{"compound": "[Sr(C₂H₃O₂)(OH)(H₂O)₆] dissolved in water", "system": "distorted capped square antiprismatic, singlet, ligand bound by 2 carboxyl O; ligand, in any protonation state: acetate", "method": "ωB97M-V/SMD//B3LYP-D4 with no outer waters", "intrinsic atomic orbital charge on Sr [e]": 1.77, "intrinsic atomic orbital charge on the acetate ligand [e]": -0.92, "mean intrinsic atomic orbital charge per water ligand [e]": -0.04, "intrinsic atomic orbital charge on the hydroxide ligand [e]": -0.60, "intrinsic atomic orbital charge on the most positive H [e]": 0.424}